Computed values

- Mg-doped 3C-SiC (F-43m) with 3.12% of the Si sites substituted (1.5×10²¹ cm⁻³), neutral dopants arranged periodically, fixed undoped r2SCAN cell, without spin-orbit interaction: LAK on r2SCAN geometries (remark: not checked against measurements; its carriers are neither clearly free nor bound) magnetic moment per dopant 2 μB, magnetic moment on Mg 0.06 μB, magnetic moment on Mg's neighbors 0.70 μB
- GaP (F-43m) with Ge on 3.12% of the Ga sites (7.7×10²⁰ cm⁻³), periodic array of neutral dopants, at the undoped r2SCAN lattice, no spin-orbit coupling: LAK on r2SCAN geometries (remark: not checked against measurements; its carriers are neither clearly free nor bound) magnetic moment per dopant 0.50 μB, magnetic moment on Ge 0.10 μB, magnetic moment on Ge's neighbors 0.13 μB
- tantalum-doped rutile GeO2 (P42/mnm), 2.08% Ge-site substitution, 7.5×10²⁰ cm⁻³, neutral dopants arranged periodically, fixed undoped r2SCAN cell, without spin-orbit interaction: LAK on r2SCAN geometries (remark: not checked against measurements; dopant states pin the Fermi level, so the carrier count is an estimate) magnetic moment per dopant 0.93 μB, magnetic moment on Ta 0.65 μB, magnetic moment on Ta's neighbors -0.05 μB
- W-doped Zn2SnO4 (P4122), 12.5% W_Zn, 3.1×10²¹ cm⁻³, neutral impurity under periodic boundary conditions, site surrounded by 6 O, site-symmetry group 2, cell held at the undoped r2SCAN lattice, without spin-orbit coupling: TASK on r2SCAN geometries (remark: not checked against measurements) magnetic moment per dopant 3.03 μB, magnetic moment on W 2.39 μB, magnetic moment on W's neighbors 0.04 μB
- Ga-doped cubic ZnS (F-43m) with 3.12% of the Zn sites substituted (8.0×10²⁰ cm⁻³), neutral dopants arranged periodically, fixed undoped r2SCAN cell, without spin-orbit interaction: r2SCAN meta-GGA (remark: not checked against measurements; its carriers are neither clearly free nor bound) magnetic moment per dopant 0.95 μB, magnetic moment on Ga 0.29 μB, magnetic moment on Ga's neighbors 0.36 μB
- Pb-doped InAs (F-43m, 5.6×10²⁰ cm⁻³, 3.12% of In sites substituted), neutral dopants periodically arranged on sites of -43m symmetry, undoped lattice constants from r2SCAN+rVV10: r2SCAN meta-GGA (remark: not checked against measurements; the moment in the relaxation may come from a coarse k-mesh) magnetic moment per dopant 0.69 μB
- InGaZnO4 (R3m) with Pb on 25% of the In sites (3.1×10²¹ cm⁻³), crystal with Ga and Zn in separate layers, periodic array of neutral dopants, at the undoped r2SCAN lattice, no spin-orbit coupling: LAK on r2SCAN geometries (remark: not checked against measurements; its carriers are neither clearly free nor bound) magnetic moment per dopant 0.64 μB, magnetic moment on Pb 0.23 μB, magnetic moment on Pb's neighbors 0.43 μB
- diamond (Fd-3m) with Al on 1.56% of the C sites (2.8×10²¹ cm⁻³), periodic array of neutral dopants, at the undoped r2SCAN lattice, no spin-orbit coupling: LAK on r2SCAN geometries (remark: not checked against measurements; its carriers are neither clearly free nor bound) magnetic moment per dopant 0.28 μB, magnetic moment on Al 0.03 μB, magnetic moment on Al's neighbors 0.09 μB